Compound, System, Theory, Remark, Result
amorphous HfO2 with 6.7 OH per nm², "reaction O-H* + WF6 → O-WF5* + HF, 1.19 nm² cell", r²SCAN+rVV10, not checked against measurements; one patch of a glass that a learned potential made, reaction energy from the separated reactants to the adsorbed products -1.68 eV; net reaction energy with reactants and products at infinite separation -0.92 eV; energy cost of desorbing the volatile by-product 0.76 eV
a-Si3N4 slab terminated by NH2 (4.3 nm⁻²) and NH (4.3 nm⁻²), "reaction W(CO)6 → WC6O6* (in which the surface's Si-N bond parts), 1.16 nm² surface unit cell", r²SCAN+rVV10, not checked against measurements; its edge-sharing tetrahedra may be unusually reactive; one patch of a glass that a learned potential made; the slab has a lower form, reaction energy from the separated reactants to the adsorbed products -1.10 eV
dissociation of adsorbed Si2H6 into adsorbed SiH3SiH2 and H on Cl-precovered Rh(111) (4.0 Cl atoms per nm²), 1.01 nm² surface supercell, rev-vdW-DF2, not checked against measurements; it may split as it lands; a bond is so stretched that an adsorbate may be little more than its pieces; an adsorbed state may be short-lived, reaction energy with each species adsorbed separately -3.22 eV
SiH2Cl2* dissociation to SiHCl2* + H* at the (111) surface of molybdenum, -, optB88-vdW//rev-vdW-DF2, not checked against measurements, reaction energy with each species adsorbed separately -0.86 eV
the reaction CHCHC(CHC)CHCH* + O* → CHCHC(CHC)CHC* + OH* on Co(0001), -, RPBE//rev-vdW-DF2, not checked against measurements, reaction energy with each species adsorbed separately 0.29 eV
C2H4* dissociation to CH2CH* and H* on Mo/Si-terminated t-MoSi2(110), -, rev-vdW-DF2, not checked against measurements, reaction energy with each species adsorbed separately 0.22 eV
bimolecular surface reaction of Al(CH3)2 and WCl5 adsorbates to Al(CH3)2Cl and WCl4 adsorbates on the (110) face of tungsten, -, rev-vdW-DF2, this method puts whole depositions too far uphill, reaction energy with each species adsorbed separately -0.53 eV
amorphous InGaZnO4 surface with 6.9 OH nm⁻², "etch step HCl(g) → Cl (held as an anion, near the surface but with no covalent bond to it) + H (on 1 O) (HCl splitting its H-Cl bond, starting over Ga and O), surface unit cell of 1.16 nm²", RPBE//r²SCAN+rVV10, "not checked against measurements; one patch of a glass that a learned potential made; the surface is metastable, as it has a lower form", reaction energy relative to the separated reactants -0.37 eV